With MS-B86bl, we obtain for NbWIrO9 (P3, trigonal) a mean density of states in a window of roughly ±0.4 eV centred on EF of 0.331 states/eV per atom.

Calculations on Mg substituting for Ag in Ca2Ag (I4/mmm) (1 in 9) with DFT-HSE06 yield a mean density of states in a window of roughly ±0.4 eV centred on EF of 0.708 states/eV per atom.

With TM, we obtain for NbCr6SnGe5 (P-6m2, hexagonal) (remark: doubtful: it includes the strain energy of another functional's geometry) a formation energy of -0.10 eV atom⁻¹.

Calculations on the (100) surface of CoSi (P21/c) (7.6 Å film) with DFT-HSE06 (remark: doubtful: it includes the strain energy of another functional's geometry) yield a surface energy γ of 2.48 J m-2.

With r2SCAN+D3(BJ), we obtain for a 2D slab of HfZrTaS6 (P312, trigonal) (2 layers) a vacuum work function of 5.30 eV.

Calculations on TiAu5Zn4 (P4/mmm) with DFT-PBEsol (remark: doubtful: two programs disagree under PBEsol) yield a mean density of states in a window of roughly ±0.4 eV centred on EF of 0.405 states/eV per atom and a highest spin magnetic moment among all atomic sites of 0.627 μ_B.

Calculations on Cu3AgZn2Zr2Se8 (C2, monoclinic) with PET-OMat-S (machine-learned potential) yield a volume per atom of 24.4 Å3/atom.

With DFT-PBEsol, we obtain for MgCdZnSe3 (Imm2, orthorhombic) a cell parameter a of 4.146 Å, a unit-cell edge length b of 4.154 Å and a lattice constant c of 17.74 Å.

With DFT-HSE06, we obtain for CdZn4S2Te3 (11-20) (R3m, rhombohedral) (6.2 Å film) a surface energy γ of 0.29 J m-2.

With DFT-r2SCAN, we obtain for V2SeS (Pmc2_1, orthorhombic) a formation energy of -0.83 eV atom⁻¹.

With r2SCAN+rVV10, we obtain for a 2D slab of MnRhCl6 (C2, monoclinic) (1 layer) a calculated energy band gap of 0.42 eV.

Calculations on a neutral vacancy on the Mn sublattice (VMn) in MnAu5In (P4/mmm, tetragonal) (28-atom cell, from the pure elements) with DFT-HSE06 (remark: doubtful: it includes the strain energy of another functional's geometry) yield a defect formation enthalpy ΔHf of 1.19 eV.

With HSE12s, we obtain for ZnHgS2 (Pmc2_1, orthorhombic) a calculated energy band gap of 1.73 eV.

With MS1, we obtain for a neutral Pt vacancy in Ta6PtSn (Pm-3) (32-atom cell) a mean density of states in a window of roughly ±0.4 eV centred on EF of 1.054 states/eV per atom.

Calculations on Ti3Ru4Zn (11-20) (R-3m, rhombohedral) (10.7 Å film) with DFT-HSE06 yield a calculated energy band gap of 0.00 eV.

With DFT-HSE06, we obtain for the (010) surface of GaAlAsSb (Pmm2) (14.6 Å film) an electron affinity (EA) of 4.05 eV.